Calculated properties

Crystal, Space group, System, Functional, Remark, Result
SnMoS4, "P2/m, No. 10", -, rev-vdW-DF2, -, enthalpy of formation -0.55 eV per atom
TiTaW2Mo4, "P4/mmm, No. 123", under biaxial strain of +2.25% in the (001) plane, PBEsol, -, density of states within about 0.2 eV of the Fermi energy 0.601 states/eV per atom; strain-induced change in total energy 23.25 meV per atom; half-trace of the in-plane stress tensor (compression negative) 10.57 GPa
LaSc2S4Br, P4/mmm, -, MACE-MPA-0 (machine-learned potential), -, enthalpy of formation -1.90 eV per atom
HfCo4Al8, "I4/mmm, No. 139", under biaxial strain of +3% in the (110) plane, LDA, -, density of states within about 0.4 eV of the Fermi energy 0.630 states/eV per atom
ordered Sc0.25Ga0.5Al0.25N, "Cm, No. 8", -, MACE-MPA-0 (machine-learned potential), -, volume per atom 10.0 Å^3/atom
AgZnGaAs2, "P2/m, No. 10", -, PET-MAD-S 1.6 (machine-learned potential), without LO-TO splitting, highest Γ-point phonon frequency 185 cm-1
TaWS2Se2, -, "sheet, in-plane strain: +1.5%, biaxial", PBE, -, density of states within about 0.2 eV of the Fermi energy 0.451 states/eV per atom
ordered In0.25Ga0.25Al0.5P, "Pm, No. 6", under uniaxial strain of -0.75% in the [010] direction, PET-MAD-S 1.6 (machine-learned potential), -, volume per atom 21.6 Å^3/atom